First-principles data

We ran r²SCAN on an O atom (of a hydroxyl; neighbours Ga at 1.85 Å (which has 4 O), In at 2.18 Å (5 O); H at 0.992 Å; 0.99 Å from the defect) at interstitial H (charge -1; as a hydroxyl; nearest metals Ga at 2.5 Å, In at 2.6 Å, Zn at 2.8 Å, In at 3.0 Å and In at 3.1 Å) in InGaZnO4 in a low-density amorphous state at 5.24 g/cm³ (remark: such values missed their lab check; a learned potential made the glass; metals trap two of the electrons, and in HSE06 such forms are almost never as stable as charge +1) and found that its quadrupole coupling C_Q of ¹⁷O is 6.37 MHz and its field-gradient asymmetry η is 0.55.